[DFT (r2SCAN)] a-InGaZnO₄ obtained at a quenching rate of 270 K ps⁻¹, O atom (bonded to 1 In, 2 Ga and 1 Zn; 3.98 Å from the defect) at interstitial H (charge -1; as a hydroxyl; nearest metals Ga at 2.3 Å, Ga at 2.8 Å, In at 3.3 Å, In at 3.3 Å and In at 3.6 Å) (remark: not checked against measurements; a learned potential made the glass; metals trap two of the electrons, and in HSE06 such forms are almost never as stable as charge +1; without the cell's charged background, about 0.2 eV higher per unit of positive charge; with the core hole its sign may differ): ΔE_B(O 1s, initial state) with respect to the pristine-film O average = 0.68 eV, change in the atom's initial-state O 1s binding energy on introducing the defect = 0.10 eV